Calculated properties

crystal & space group & method & result & observed \\
\hline
RhY$_2$Si & Amm2 & r²SCAN & cell volume per atom 21.9 Å3/atom & - \\
In$_2$Sr$_3$P$_4$ & Pnnm & r2SCAN+rVV10 & theoretical density 4.27 g cm⁻³; energy relative to competing phases -12 meV per atom; cohesion energy 3.84 eV atom⁻¹ & density = 4.28 g/cm³ (orthorhombic, X-ray density) \\